crystal, space group, method, result
Fe2Pt9Zn, "P4/mmm, No. 123", r2SCAN, nearest neighbours (Fe–Pt) 2.72 Å; nearest neighbours (Pt–Pt) 2.74 Å; nearest neighbours (Pt–Zn) 2.75 Å
Cs2ThO3 (cesium thorate), "C2/m, No. 12", r2SCAN, r2SCAN gap without the coupling 3.45 eV
Eu2GeRuO8, P1, r2SCAN, formation energy -2.1 eV/atom
Ti2MnPt2CuGa2, P-4m2, r2SCAN, mean Bader charge (Ti) 1.43 e; mean Bader charge (Mn) 0.30 e; mean Bader charge (Pt) -1.67 e; mean Bader charge (Cu) -0.25 e; mean Bader charge (Ga) 0.22 e
Co2(AsO4)Cl, "P21/m, No. 11", r2SCAN+U shifted to the HSE06 gap, onset of direct absorption at 1 per μm 4.68 eV; computed onset above band gap 0.20 eV; onset of direct absorption at 10 per μm 5.39 eV; direct absorption at 589 nm 0.00 per μm; efficiency of an ideal solar cell 0.5 μm thick by direct absorption 0.0 %
C4H4O4, "Pc, No. 7", r2SCAN+rVV10, elastic constant (C46) 9.1 GPa
ScMgRhCu, "F-43m, No. 216", r2SCAN, states at the Fermi level 0.66 per eV per atom
Fe5O4F8, Cmmm, HSE06, computed least direct gap 2.57 eV
LiAuCl4, C2/c, HSE06, computed least direct gap 2.70 eV; computed band gap with spin-orbit coupling 2.62 eV; computed least direct gap with spin-orbit coupling 2.69 eV
La2AlGe2, "C2/m, No. 12", r2SCAN, states at the Fermi level per eV per atom of its element (La 5d) 0.41; states at the Fermi level per eV per atom of its element (La 4f) 0.065; states at the Fermi level per eV per atom of its element (Al 3p) 0.13; states at the Fermi level per eV per atom of its element (Ge 4s) 0.020; states at the Fermi level per eV per atom of its element (Ge 4p) 0.15
La2NiScS5, "Cmc21, No. 36", r2SCAN, "electrons per atom (filled shells, La 5d) 1.8; electrons per atom (filled shells, La 4f) 0.2; band centre from the Fermi level (filled shells, La 4f) -2.68 eV; electrons per atom (filled shells, Ni 3d) 8.7; band centre from the Fermi level (filled shells, Ni 3d) -2.01 eV; electrons per atom (filled shells, Sc 3d) 1.7"
ScHfCo4, "F-43m, No. 216", r2SCAN, colour CIELAB (L*) 82; colour CIELAB (a*) 0.00; colour CIELAB (b*) 2; colour CIELAB (C*) 2
Pd3Au2Sn8, "Cmmm, No. 65", r2SCAN, unscreened plasma energy of free electrons 5.62 eV; least unscreened plasma energy over polarisations 5.52 eV; lowest plasmon 12.69 eV; plasmonic quality −ε1/ε2 at 633 nm 1.1; sunlight absorbed by an opaque piece 25 %; daylight through a 10 nm film 28 %
CaScAu2Si2, P-6m2, r2SCAN, states at the Fermi level 0.45 per eV per atom
Mg4Pd3Ag, "R-3m, No. 166", r2SCAN, states at the Fermi level 0.33 per eV per atom
CrNi9Ga2, "P4/mmm, No. 123", r2SCAN, log moment slope with log volume 2.50; hydrostatic bulk modulus 203 GPa
C10H8Cl4N2Zn, "P-1, No. 2", r2SCAN+rVV10, electron density of states mass 7.1 m_e; effective density of conduction states at 300 K 4.7e+20 per cm³; distance to the next conduction band 0.16 eV; hole mass 7.5 m_e; hole density of states mass 6.5 m_e; effective density of valence states at 300 K 4.2e+20 per cm³
Cs2NaHgF6, "Fm-3m, No. 225", r2SCAN, nearest neighbours (Hg–F) 2.19 Å; nearest neighbours (Na–F) 2.30 Å; nearest neighbours (Cs–F) 3.17 Å
Li4TaVO6, "C2, No. 5", r2SCAN+U, largest spin moment within a sphere 1.50 μB
Ca2Co2Sn2C, "C2/m, No. 12", r2SCAN, nearest neighbours (Co–C) 1.72 Å; nearest neighbours (Co–Sn) 2.52 Å; nearest neighbours (Ca–C) 2.72 Å
LaRhGe, P21/c, r2SCAN, "electrons per atom (filled shells, La 5d) 2.0; band centre from the Fermi level (filled shells, La 5d) -2.56 eV; electrons per atom (filled shells, La 4f) 0.2; band centre from the Fermi level (filled shells, La 4f) -1.87 eV; electrons per atom (filled shells, Rh 4d) 8.4; band centre from the Fermi level (filled shells, Rh 4d) -2.75 eV"
PtGeS, Pca21, r2SCAN, shear modulus 86.4 GPa; Young's modulus 217 GPa; Poisson ratio 0.25; density 9.70 g/cm³; hydrostatic bulk modulus 147 GPa; universal anisotropy index 0.30
CrPd3, "I4/mmm, No. 139", r2SCAN, mean Bader charge (Cr) 1.02 e; mean Bader charge (Pd) -0.34 e
Tb2Mg3Ni2, "Cmmm, No. 65", r2SCAN, resistivity times mean free path along worst axis 16.3 ×10⁻¹⁶ Ω m²
YIrBN, "P4/nmm, No. 129", r2SCAN, volume 13 Å³/atom
Ti2CuSn, P4/mmm, r2SCAN, nearest neighbours (Cu–Sn) 2.82 Å; nearest neighbours (Ti–Ti) 2.82 Å
full-Heusler Co2ZrSn, -, r2SCAN, mean Bader charge (Co) -0.64 e; mean Bader charge (Zr) 1.45 e; mean Bader charge (Sn) -0.17 e
CuZnAl, Imm2, r2SCAN, volume 14 Å³/atom
CuSnF6, "P-1, No. 2", HSE06, computed least direct gap 4.70 eV; computed band gap with spin-orbit coupling 4.59 eV
RbPb3Cl7, "C2/m, No. 12", r2SCAN+rVV10, formation energy -1.6 eV/atom
LaFe6Al6, "Immm, No. 71", r2SCAN, field gradient Vzz (La) -10.8 ×10²¹ V/m²; field gradient's asymmetry (La) 0.79; quadrupole coupling size (La) 53.9 MHz; highest NQR line (La) 10.8 MHz
Au2InGaTe4, I-4, r2SCAN+rVV10, states at the Fermi level per eV per atom of its element (Te 5p) 0.004